DFT results

| compound | symmetry | theory | remark | mean electron mass [electron masses] |
|---|---|---|---|---|
| rhombohedral Al$_{2}$Ga$_{2}$In$_{3}$Sb$_{7}$ | R3m, No. 160 | DFT-r2SCAN | doubtful: the gap is so narrow that the bands may be inverted | 0.03 |